DFT results

formula & space group & theory & mass density [g/cm3] & decomposition energy (negative if stable) [meV per atom] & energy of cohesion [eV atom⁻¹] & DOS(E_F) [per eV per atom] & measured \\
\hline
niobium(IV) oxide & I41/amd & DFT-r2SCAN & 5.85 & 72 & 6.76 & 0.24 & NbO2 (I41/a): density = 5.9 g/cm³ (X-ray); NbO2 (tetragonal, I41/a): cohesive energy = 6.9272 eV per atom (0 K) \\